Calculated properties

At the HSE06 level, Zn2ZrTiN4 (space group Pc) shows a mean atomic volume of 11 A^3/atom.

At the r²SCAN+rVV10 level, BaSr3In2O6Cl2 (space group P-42_1m) shows a bulk modulus K of 84 GPa.

According to HSE06, La3ThW6O24 (space group P1) (no spin) has a calculated band gap of 2.2 eV.

According to r²SCAN, Th2Ir2In (space group Cmmm) has a modulus of rigidity (G) of 39 GPa and a tensile modulus of 106 GPa.